DFT results

We ran HISS on an O vacancy near the HfO<sub>2</sub>/SiO<sub>2</sub>/Si<sub>0.75</sub>Ge<sub>0.25</sub>(001) interface (Si<sub>0.75</sub>Ge<sub>0.25</sub> strained to Si) (0.3 Å into the Si0.75Ge0.25 from interface 1, the upper (001) face of Si0.75Ge0.25 against SiO2, total charge 0, reaction: Si-Si + H2S → Si-SH + H-Si) (remark: one path at one site in one model; an end point may not be fully relaxed; the path dips below its end; not checked against measurements) and found that its energy of the final state with respect to the neutral site plus free H<sub>2</sub>S is 0.65 eV.